Compound & Symmetry & Case & Method & E$_{vac}$ − E$_{VBM}$ (semilocal DFT) [eV] & Semilocal EA [eV] \\
\hline
NiW$_{2}$O$_{7}$ & P2/c & (010) facet & r²SCAN+U+rVV10 & 9.47 & 6.59 \\